amorphous-phase Ga2O3, reaction Ga-O + H2 → Ga-H + H-O of one molecule with one Ga-O bond, for one representative 1.92 Å Ga–O bond, attacked Ga coordinated by 5 O, leaving O by 3 Ga, at 113° and 115° to the breaking bond | r²SCAN+rVV10 (remark: barely checked against measurements; a learned potential made the glass; probably about 0.2 eV too low, to judge by coupled cluster on molecules; the search is unsure in glasses with a metal; reducing the cations instead may be far more favourable; a higher saddle may lie on the way) | barrier height ΔE‡ relative to the infinitely separated molecule and glass 2.15 eV | barrier to reaction from the molecule's energetically most favourable state beside the bond 1.53 eV
otherwise adsorbate-free GaN(10-10) surface, reaction N2H4(g) + H* → N2H3* + H2(g) (exchange with a surface group; the molecule's H atom bonds to the surface group's H atom, and the rest of the molecule stays on the surface) at a surface Ga atom, 1.32 nm² surface cell | HSE06-D3(BJ)//r²SCAN+rVV10 (remark: not checked against measurements) | relative energy of the transition state (zero = separated reactants) -0.02 eV | backward barrier from the adsorbed products 0.61 eV
low-density a-SiO2, reaction Si-O + NH3 → Si-NH2 + H-O of one molecule with one Si-O bond, minimum from a search over such bonds | rev-vdW-DF2 on r²SCAN+rVV10 geometries (remark: barely checked against measurements; the glass is a bond-switching model; probably about 0.2 eV too low, to judge by coupled cluster on molecules) | barrier height ΔE‡ relative to the infinitely separated molecule and glass 0.58 eV
methylated silica glass (SiCOH) with three Si atoms per methyl group (simulation cell Si30C10O55H30), reaction Si-O + H2S → Si-SH + H-O of one molecule with one Si-O bond, minimum from a search over such bonds | r²SCAN on r²SCAN+rVV10 geometries (remark: barely checked against measurements; the glass is a bond-switching model; probably about 0.2 eV too low, to judge by coupled cluster on molecules) | barrier height ΔE‡ relative to the infinitely separated molecule and glass 1.43 eV